Simulation summary

formula  space group  case  theory  remark  result  experimental value
rhombohedral AlF3  -  -  DFT-PBE  -  calculated largest eigenvalue gap in the neighborhood of the Fermi level 7.889 eV; calculated energy gap between occupied and unoccupied states 7.889 eV  band gap = 11.0 eV (approximate value)
sodium titanium oxide (NaTiO2)  R3m  neutral vacant titanium site, 28-atom host supercell  DFT-r2SCAN  doubtful: the average over energy may be far from the value at the Fermi level itself, and can even change the other way  density of states within about 0.4 eV of the Fermi energy 0.337 states/eV per atom  -
indium gallium antimonide (In2GaSb3)  Cm  tin substitutional on gallium, sublattice concentration 1/5  DFT-r2SCAN  -  lattice constant a 7.898 Å; cell parameter along the b axis 13.70 Å; cell parameter along the c axis 4.582 Å; mean dopant–neighbour distance over the 4 closest atoms 2.863 Å; per-atom volume change ΔV/V_0 2.614 %  -
spinel CdAl2S4  -  neutral vacant cadmium site, 28-atom host supercell  DFT-PBE  doubtful: the moment doesn't fit the electron count, so bands are partly filled on this k-mesh  M_tot per cell 1.321 μ_B; highest spin magnetic moment among all atomic sites 0.250 μ_B  -
WGe2  I4/mmm  Al substituting for Ge, 1 in 18  revTPSS  doubtful: it includes the strain energy of another functional's geometry  ΔE_sub -0.4 eV  -
ordered PtSeTe0.25S0.75  P3m1  -  PET-OMat-S (machine-learned potential)  doubtful: it includes the strain energy of another functional's geometry  formation energy referenced to the P3m1 phases of PtSeTe and PtSeS 9.884 meV per atom  -
Co3Cu3Al2  R-3m  (10-10) surface, 4.7 Å film  DFT-PBEsol  -  average nearest-neighbor distance 2.383 Å; distance between the top and bottom atomic planes of the slab 3.864 Å; closest atom–atom distance 2.235 Å  -
copper tin phosphide (CuSnP2)  I-42d  (110) slab, 5.9 Å thick layer  DFT-PBE  -  density of states within about 0.2 eV of the Fermi energy 0.460 states/eV per atom  -
B2 NiMn  -  -  DFT-PBEsol  -  magnetic moment 2.2 μ_B/atom  -
yttrium scandium indium nitride (YScIn2N4)  Pmm2  -  DFT-PBE  -  electron effective mass m* 0.20 m_0  -
VTaC2  P4/mmm  (110) surface, 10.8 Å film  DFT-PBE  -  density of states within about 0.2 eV of the Fermi energy 0.557 states/eV per atom  -
ordered Zn0.25Cd0.75O  P-43m  indium substitutional on zinc, sublattice concentration 1/4  MACE-MPA-0 (machine-learned potential)  -  ΔE_sub -0.5 eV  -